NbTi2InB (P4/mmm)
functional: DFT (r2SCAN)
density: 6.363 g/cm³
mean distance to the nearest neighbour: 2.346 Å
lattice constant a: 4.317 Å
lattice constant c: 4.401 Å
mean distance from the Nb site to its 2 nearest neighbours: 2.200 Å

tetragonal BiSn2Sr (P4/mmm)
functional: hybrid DFT (HSE06)
density of states within about 0.2 eV of the Fermi level: 0.519 states/eV per atom
shear modulus (Hill average): 17.57 GPa
Young's modulus (Hill average): 46.39 GPa
elastic constant C11: 59.81 GPa
elastic constant C12: 35.84 GPa
elastic constant C13: 33.95 GPa

hexagonal PbCuY3S7 (P6_3)
functional: DFT (r2SCAN)
volume: 21.8 Å³/atom

trigonal Pt3Cu2 (P-3m1)
functional: EAM (force field)
volume: 13.9 Å³/atom